DFT results

rSCAN predicts that trigonal Ge3C in No. 156 has a density of states within about 0.2 eV of the Fermi level of 0.085 states/eV per atom.
TPSS gives fluorite-type LuH2 in Fm-3m a density of states within about 0.2 eV of the Fermi level of 0.177 states/eV per atom and a mean Fermi velocity of 7.622 10⁵ m/s.